DFT results

DFT (LDA) gives a neutral C vacancy (site 3 of 3) in Si5C3 [P1] (32-atom cell) an electronic DOS in a window of about ±0.4 eV centered on the Fermi energy of 0.133 states/eV per atom.

HSE06@PBE gives the (0 0 1) surface of RbF (rubidium fluoride) [Fm-3m] (slab thickness = 8.2 Å) an electron affinity of 0.65 eV.